{"formula": "InAlSSe", "sg": "Pm", "xc": "DFT (LDA)", "remark": "doubtful: it includes the strain energy of another functional's geometry", "formation energy per atom [eV/atom]": -0.65}
{"formula": "Sn2GeSi", "sg": "C2/m", "xc": "MACE-MPA-0 (machine-learned potential)", "formation energy per atom [eV/atom]": 0.08}
{"formula": "ZrRhPdAl", "sg": "F-43m", "xc": "DFT (PBEsol)", "formation energy per atom [eV/atom]": -0.86}
{"formula": "SrMg2F6", "sg": "P-31m", "xc": "DFT (PBEsol)", "formation energy per atom [eV/atom]": -3.69}
{"formula": "Y4S5Te", "sg": "C2/m", "xc": "DFT (r2SCAN)", "formation energy per atom [eV/atom]": -2.20}
{"formula": "KAlS2", "sg": "I-4m2", "xc": "PET-MAD-S 1.6 (machine-learned potential)", "formation energy per atom [eV/atom]": -1.48}
{"formula": "Hg3Sb2BrCl", "sg": "P1", "xc": "MS0", "remark": "doubtful: it includes the strain energy of another functional's geometry", "formation energy per atom [eV/atom]": -0.29}
{"formula": "GaBAl4N6", "sg": "Cm", "xc": "vdW-DF3-opt2", "formation energy per atom [eV/atom]": -1.26}
{"formula": "Li2RbPS4", "sg": "I-42m", "xc": "r2SCAN+D4", "formation energy per atom [eV/atom]": -1.17}
{"formula": "RuNiP", "sg": "P-62m", "xc": "hybrid DFT (HSE06)", "remark": "doubtful: it includes the strain energy of another functional's geometry", "formation energy per atom [eV/atom]": -0.58}
{"formula": "Sr2BaPbS4", "sg": "P2/m", "xc": "mBEEF", "formation energy per atom [eV/atom]": -1.94}
{"formula": "BaPtWO6", "sg": "P312", "xc": "hybrid DFT (HSE06)", "formation energy per atom [eV/atom]": -1.86}